Calculated properties

rhombohedral Ag2Br3 (R-3c, No. 167); r2SCAN+rVV10; volume: 25.8 Å³/atom
cubic Ga12Ho4Ni (Im-3m, No. 229); r2SCAN; volume: 17.9 Å³/atom
tetragonal In3SbSe2 (I4/mmm, No. 139); Eliashberg theory (on r2SCAN's linear response, with PBEsol's spin-orbit correction); electronic heat capacity coefficient calculated with r2SCAN, after any correction for spin-orbit interaction: 8.31 mJ/(mol K²); anisotropic Migdal–Eliashberg critical temperature T_c (r²SCAN, SOC-corrected where applicable): 3.4 K; electron-phonon coupling strength: 0.74; isotropic Eliashberg T_c (r2SCAN, SOC-corrected where applicable): 3.2 K; superconducting gap variation across the Fermi surface (r2SCAN, SOC-corrected where applicable): 52 %; clean-limit London penetration depth (r2SCAN, with any spin-orbit correction): 49 nm
triclinic iridium diarsenide (P-1, No. 2); r2SCAN+D4; D_calc: 10.02 g/cm^3; signed distance to the hull of all other phases (positive above): 446 meV/atom; N(E_F): 0.19 per eV per atom [lab value: IrAs2 (arsenopyrite, P21/c): density = 10.83 g/cm³ (298 K)]